Computed values

[DFT-PBEsol] CuCo2Ti3, (110) slab, thickness of about 8 Å, with substitution of the outermost Co by Ir (remark: doubtful): maximum spin magnetic moment on a single atom = 0.250 μ_B
[optPBE-vdW] Sc4AgIn2Ga (space group R-3m), (10-10) surface, 5.6 Å film (remark: doubtful: it includes the strain energy of another functional's geometry): specific surface energy = 1.24 J/m^2
[DFT-HSE06] Pb6SSe3Te2 (space group P4mm, no. 99), neutral S antisite on the Se site (S_Se) (site 3 of 3), 24-atom cell, μi = μi(pure element): E_form = 0.19 eV
[DFT-PBEsol] Fe5Ga2Si (space group I4/mmm), Al substituting for Si, 1 in 4: unit cell dimension a = 3.947 Å, c-axis length = 11.27 Å, average nearest-neighbor distance at the 8-coordinate dopant site = 2.425 Å, relative change in volume per atom = 0.583 %
[DFT-r2SCAN] AlSiP3 (space group Pnma, no. 62), (001) facet, 12.1 Å thick film: calculated direct gap Eg,dir = 0.887 eV
[DFT-r2SCAN] Sr2PbO4-type cadmium stannate, P at the O position (P_O) (5-fold site), 1/16 substitution: unit cell dimension a = 5.638 Å, cell parameter along the b axis = 10.41 Å, c-axis length = 3.205 Å, average nearest-neighbor distance at the 5-coordinate dopant site = 2.521 Å, relative change in volume per atom = 5.923 %
[DFT-HSE06] GaCu2AgSc4 (space group R-3m, no. 166), (10-10) facet, 4.0 Å thick film (remark: doubtful: it includes the strain energy of another functional's geometry): specific surface energy = 1.46 J/m^2
[DFT-PBEsol] HgCu2SiS4 (space group I-42m, no. 121), (100) facet, 10.8 Å thick film: mean NN distance = 2.271 Å, slab thickness d between the centres of the outermost atoms = 11.09 Å, shortest interatomic distance = 2.094 Å
[DFT-PBEsol] silver tetraiodozincate (space group Pmn21, no. 31), Ga at the Zn position (Ga_Zn), 1/4 substitution: total magnetization of the cell = 1 μ_B, maximum spin magnetic moment on a single atom = 0.258 μ_B
[DFT-HSE06] AlZn3Sr2 (space group P-6m2, no. 187): calculated VBM–CBM gap = 0.00 eV
[DFT-PBEsol] AlFeO4 (space group I41md, no. 109) (remark: not the ground state): Hill shear modulus = 109.0 GPa, E_Hill = 281.6 GPa, second-order elastic constant C11 = 462.6 GPa, second-order elastic constant C12 = 40.71 GPa, second-order elastic constant C13 = 140.1 GPa, second-order elastic constant C33 = 470.0 GPa
[B3PW91] MnAt2 (space group C2/m, no. 12), neutral vacancy on the At sublattice (V_At), 36-site supercell (remark: doubtful: differences from other cells or methods may come from unequal k-meshes, smearings or other settings): calculated width of the largest electronic gap close to EF = 2.451 eV, total magnetization of the cell = 1 μ_B